{"compound": "Ti2W2C3", "space_group": "C2/m", "method": "HISS", "calculated VBM–CBM gap [eV]": 0.0}
{"compound": "LiIBr2", "space_group": "C2/m", "method": "DFT-PBEsol", "calculated VBM–CBM gap [eV]": 0.6}
{"compound": "WCoGe", "space_group": "P63mc", "system": "cell parameters taken from NbCoGe", "method": "DFT-HSE06", "calculated VBM–CBM gap [eV]": 0.0}
{"compound": "Ti4C2GeAl", "space_group": "P-6m2", "method": "PBEsol+DMFT", "calculated VBM–CBM gap [eV]": 0.0}
{"compound": "AsCu3", "space_group": "Pm-3m", "system": "at 3 GPa", "method": "DFT (LDA)", "calculated VBM–CBM gap [eV]": 0.0}
{"compound": "Zr6RhNi", "space_group": "Pm-3", "system": "cell parameters taken from Nb6RhNi", "method": "DFT-HSE06", "calculated VBM–CBM gap [eV]": 0.0}
{"compound": "RbNaS", "space_group": "F-43m", "method": "DD-RSH-CAM", "calculated VBM–CBM gap [eV]": 4.1}
{"compound": "NaLiZrSe3", "space_group": "C2/m", "system": "under biaxial strain of +0.8% in the (001) plane", "method": "mBJ", "calculated VBM–CBM gap [eV]": 1.7}
{"compound": "Ga2Al4N3P3", "space_group": "Cm", "method": "PBE0", "calculated VBM–CBM gap [eV]": 1.7}
{"compound": "Ca2SeTe", "space_group": "R-3m", "method": "DFT-HSE06", "calculated VBM–CBM gap [eV]": 2.4}
{"compound": "SnSiO4", "space_group": "Cmmm", "system": "under biaxial strain of +1% in the (010) plane", "method": "DD-RSH-CAM", "calculated VBM–CBM gap [eV]": 5.2}
{"compound": "CsLaIn2I6", "space_group": "R3", "system": "under biaxial strain of +0.8% in the (0001) plane", "method": "HSE03", "calculated VBM–CBM gap [eV]": 2.9}
{"compound": "Cs2PbCl2Br2", "space_group": "I4/mmm", "method": "DFT-HSE06", "calculated VBM–CBM gap [eV]": 3.3}
{"compound": "LaCdSi", "space_group": "P63/mmc", "method": "WC", "calculated VBM–CBM gap [eV]": 0.0}
{"compound": "Pb4CdSTe4", "space_group": "R-3m", "method": "DFT-PBEsol", "calculated VBM–CBM gap [eV]": 0.4}
{"compound": "Zr3S4Se2", "space_group": "Cm", "method": "DFT-HSE06", "calculated VBM–CBM gap [eV]": 1.4}
{"compound": "CuGePO", "space_group": "R3m", "method": "DFT-PBEsol", "remark": "doubtful: the gap is so narrow that the bands may be crossed or inverted", "calculated VBM–CBM gap [eV]": 0.0}
{"compound": "BiSb3S4Te2", "space_group": "Cm", "method": "r2SCAN0", "calculated VBM–CBM gap [eV]": 1.4}
{"compound": "TaSnSe2", "space_group": "P-6m2", "method": "HISS", "calculated VBM–CBM gap [eV]": 0.0}
{"compound": "Na4Br3I", "space_group": "Pm-3m", "method": "DFT-PBEsol", "calculated VBM–CBM gap [eV]": 3.9}
{"compound": "Y3Au2In", "space_group": "P4/mmm", "system": "under biaxial strain of +2% in the (100) plane", "method": "MS-B86bl", "calculated VBM–CBM gap [eV]": 0.0}
{"compound": "In2Al2SbAs3", "space_group": "P-4m2", "system": "+1.5% [001] uniaxial strain", "method": "SCAN0", "calculated VBM–CBM gap [eV]": 1.8}
{"compound": "NaLiTa2S4", "space_group": "P-3m1", "system": "biaxially strained by -1.5% in the (0001) plane, cell otherwise fixed", "method": "mBEEF", "calculated VBM–CBM gap [eV]": 0.9}
{"compound": "Ni2C", "space_group": "I4/mcm", "method": "DFT-r2SCAN", "calculated VBM–CBM gap [eV]": 0.0}
{"compound": "ZrSi2-type hafnium digermanide", "system": "under biaxial strain of -4.5% in the (010) plane", "method": "DFT-PBEsol", "calculated VBM–CBM gap [eV]": 0.0, "measured": "unstrained HfGe2 (Cmcm): band gap 0 eV (a metal, no gap)"}
{"compound": "Cu3Al", "space_group": "P63/mmc", "method": "DFT-HSE06", "calculated VBM–CBM gap [eV]": 0.0}
{"compound": "Hf4AuSiC2", "space_group": "P-6m2", "system": "on the lattice of Ta4AuSiC2", "method": "DFT-HSE06", "calculated VBM–CBM gap [eV]": 0.0}
{"compound": "Rb2GeF4Br2", "space_group": "I4/mmm", "system": "biaxially strained by +2.25% in the (100) plane, cell otherwise fixed", "method": "DFT-PBEsol", "calculated VBM–CBM gap [eV]": 3.8}
{"compound": "HgZn4STe4", "space_group": "R3m", "system": "+0.5% [1-100] uniaxial strain", "method": "r2SCAN50+SOC", "calculated VBM–CBM gap [eV]": 2.7}
{"compound": "Zr6InGa2N3", "space_group": "C2/m", "system": "cell parameters taken from Zr6AlGa2N3", "method": "DFT-r2SCAN", "calculated VBM–CBM gap [eV]": 0.0}
{"compound": "HfWCu4", "space_group": "F-43m", "system": "cell parameters taken from HfWZn4", "method": "DFT-HSE06", "calculated VBM–CBM gap [eV]": 0.0}
{"compound": "Mg4ZnO5", "space_group": "R-3m", "method": "r2SCAN50", "calculated VBM–CBM gap [eV]": 8.9}